According to DFT-r2SCAN, LaSc2Al3 (space group P4/mmm) has a bulk modulus of 68 GPa.
At the DFT-r2SCAN level, Co5Pt7 (space group Cm) shows an energy of formation of -0.10 eV per atom.
According to DFT-r2SCAN, NbVW6 (space group P4/mmm) has a unscreened plasma energy of free electrons of 6.95 eV, a lowest plasmon of 15.50 eV, a plasmonic quality −ε1/ε2 at 633 nm of 0.10, a sunlight absorbed by an opaque piece of 37 %, a daylight through a 10 nm film of 20 % and a width of hyperbolic range of 0.00 eV.
At the r2SCAN+U level, TlCaPuBr6 (space group P-31c) shows a magnetisation of 0.17 T.
According to r2SCAN+U, NpAm2O6 (space group P-3m1) has a magnetisation of 1.28 T and a spin polarisation at Fermi level of 100 %.
According to DFT-r2SCAN, Ba2Mg6PdZn (space group Fm-3m) has a plasma frequency of 2.70 eV, a rms Fermi velocity of 4.84 ×10⁵ m/s, a resistivity times mean free path of 35.4 ×10⁻¹⁶ Ω m² and a spin polarisation of current of 31 %.
According to DFT-HSE06, Rb2Er2HfTe6 (space group C2/m) (remark: 4f levels left out) has a calculated least direct gap of 2.01 eV, a calculated band gap with spin-orbit coupling of 1.11 eV and a calculated least direct gap with spin-orbit coupling of 1.64 eV.
According to DFT-r2SCAN, Sr4MgRh (space group C2/c) has an electrons per atom (filled shells, Rh 4d) of 9.0 and a band centre from the Fermi level (filled shells, Rh 4d) of -1.73 eV.
At the r2SCAN+U level, Co2GeF8 (space group P-1) shows a quadrupole coupling size (Ge) of 11.3 MHz and a highest NQR line (Ge) of 1.87 MHz.
At the r2SCAN+rVV10 level, RbCaSb (space group P4/nmm) shows a field gradient Vzz (Rb) of -0.44 ×10²¹ V/m², a field gradient's asymmetry (Rb) of 0.00, a quadrupole coupling size (Rb) of 1.42 MHz, a highest NQR line (Rb) of 0.708 MHz, a field gradient Vzz (Ca) of 1.53 ×10²¹ V/m² and a field gradient's asymmetry (Ca) of 0.00.
At the r2SCAN+rVV10 shifted to the HSE06 gap level, C8H8OS2 (space group P-1) shows a refractive index at 589 nm (at 4° from a) of 1.63, a refractive index at 589 nm (at 52° from b) of 2.03 and a refractive index at 589 nm (at 37° from c) of 2.89.
At the r2SCAN+rVV10 level, the 119Sn Mössbauer spectrum of BaSn2S3 (space group Pm) shows a mean isomer shift against CaSnO3 or SnO2 of 3.17 mm/s.
At the DFT-r2SCAN level, Y6Au5Ga (space group Immm) shows a nearest neighbours (Y–Au) of 3.05 Å and a nearest neighbours (Y–Ga) of 3.12 Å.
At the DFT-r2SCAN level, Ba7Ti(BO3)6 (space group R-3) shows a bulk modulus of 68 GPa.
According to DFT-r2SCAN, Dy2Pd2In (space group P4/mbm) has a reflectance (450 nm) of 49 %, a reflectance (550 nm) of 47 %, a reflectance (633 nm) of 51 % and a reflectance (650 nm) of 53 %.
At the DFT-r2SCAN level, CaCuIn (space group Pnma) shows a field gradient Vzz (Ca) of 1.32 ×10²¹ V/m², a field gradient's asymmetry (Ca) of 0.31, a quadrupole coupling size (Ca) of 1.30 MHz, a highest NQR line (Ca) of 0.276 MHz, a field gradient Vzz (Cu) of 3.92 ×10²¹ V/m² and a field gradient's asymmetry (Cu) of 0.15.